LDA predicts that the (112̄0) surface of trigonal AlGaP₂ (P3m1, trigonal) (d_slab = 7.8 Å) (remark: doubtful: it includes the strain energy of another functional's geometry) has a γ_surf of 0.92 J/m2.
vdW-DF-cx gives neutral V_Si in tetragonal SiC₇ (P4̄2m, tetragonal) (+0.8% biaxial strain in the (001) plane, 32-atom supercell) a net μ_spin per cell of 2 μB and a largest atomic spin magnetic moment of 0.260 μB.
PBE0@PBE gives the (100) surface of orthorhombic HZO (Pmmn, orthorhombic) (d_slab = 7.1 Å) an electron affinity (EA) of 1.23 eV.
SevenNet-0 (machine-learned potential) predicts that rhombohedral NaAgTaSbO₆ (R3, rhombohedral) has an atomic volume of 12.3 Å³/atom.
r2SCAN+D3(BJ) gives a neutral Sn-on-Se antisite (next to 3 Sn) in SnPtSe4 (P-3m1) (24-atom cell) a near-Fermi-level density of states (DOS, window half-width ≈ 0.4 eV) of 0.208 states/eV per atom.
GGA-PBE predicts that the (112̄0) surface of trigonal NiCuAl (P3m1, trigonal) (d_slab = 4.0 Å) has a vacuum work function of 4.18 eV.
RPBE+D3 predicts that a neutral Cd vacancy in Li2CdGeO4 (C2221) (32-atom cell, from the pure elements) (remark: doubtful: it includes the strain energy of another functional's geometry) has a formation energy E_f of 5.52 eV.
When FeCl2 (R-3m) is measured, the formation enthalpy is -342 kJ/mol (298 K). GGA-PBE gives rhombohedral ferrous chloride (R3̄m, rhombohedral) (remark: doubtful: it includes the strain energy of another functional's geometry) a formation enthalpy of -0.74 eV/atom.
r²SCAN gives the (101) surface of tetragonal YBa₂Cu₃O₆ (d_slab = 11.1 Å) a vacuum work function of 3.62 eV.
r2SCAN+D3(BJ) predicts that Al substituting for Sn in ZrPdSn (F-43m) (1 in 8) has a substitutional energy of 0.98 eV.
LDA predicts that the (112̄0) surface of trigonal Al₂GaP₂As (P3m1, trigonal) (d_slab = 3.9 Å) (remark: doubtful: it includes the strain energy of another functional's geometry) has a γ_surf of 0.83 J/m2.
GGA-PBEsol gives monoclinic Y₂GaAlN₄ (Cm, monoclinic) an atomic volume of 14.4 Å³/atom.
GGA-PBEsol predicts that monoclinic MoAg (P2₁/m, monoclinic) has a lattice constant a of 2.696 Å, a b lattice parameter of 4.094 Å, a c of 5.812 Å, a ρ_calc of 10.58 g/cc, a mean nearest-neighbour distance of 2.631 Å and a lattice angle β of the conventional cell of 94.60 deg.
GGA-PBE predicts that the (112̄0) surface of hexagonal SiPb (P6₃mc, hexagonal) (d_slab = 8.8 Å) has an electron affinity (EA) of 4.27 eV.
PET-MAD-S 1.6 (machine-learned potential) gives the (112̄0) surface of rhombohedral Ru₂N (R3̄m, rhombohedral) (d_slab = 4.1 Å) a γ_surf of 1.87 J/m2.
LDA gives Ni_Cu (next to 4 Al and 4 Cu) in D03 Cu₃Al (1/24 substitution) a lattice constant a of 5.690 Å, an average distance from the impurity site to the 8 nearest atoms of 2.442 Å and a change in cell volume per atom of -0.182 %.